{"formula": "1L MgCl2 sliding on 1L ZrS2 in parallel orientation from AbC-AbC to AbC-BcA stacking", "case": "stacking written from the bottom layer up, anion sites capitalized, lattice mismatch fully accommodated by strain", "xc": "r2SCAN+rVV10", "remark": "not checked against measurements", "sliding activation energy out of AbC AbC stacking [meV per unit cell]": 14.69, "ΔE_b/A for sliding out of AbC AbC stacking [meV/Å²]": 1.271, "barrier for layer sliding away from the AbC BcA registry [meV per unit cell]": 7.44, "maximum lateral shear stress between the layers, starting from AbC AbC stacking [MPa]": 280}
{"formula": "bilayer of α-In2Se3-type Al2Se3 (fourfold side down) on α-In2Se3-type Al2Se3 (fourfold side up) sliding from AcBbA BaAcB to AcBbA CbBaC stacking", "case": "stacking listed bottom to top, anions in uppercase", "xc": "rev-vdW-DF2", "remark": "not checked against measurements; sensitive to the choice of valence shells; a change to the β form may be easier than sliding", "sliding barrier (out of AcBbA CbBaC stacking) [meV per unit cell]": 16.16, "sliding barrier per area (out of AcBbA CbBaC stacking) [meV/Å²]": 1.316, "sliding barrier (out of AcBbA BaAcB stacking) [meV per unit cell]": 12.13}